DFT results

DFT (r2SCAN) run on Al₇Pd₂Mg₃ (space group R3̄m, rhombohedral) finished: interband ε2 at 3 eV = 14, interband ε2 at 5 eV = 4.2
DFT (r2SCAN) run on Co₅V₄As₅ (space group I4̄, tetragonal) finished: electron DOS effective mass = 2.0 m_e, effective density of states in the conduction band at 300 K = 7.3e+19 cm^-3, gap to the next-higher conduction band = 0.22 eV, hole effective mass = 4.6 m_e, hole DOS effective mass = 9.2 m_e, effective density of states for holes at T = 300 K = 7e+20 cm^-3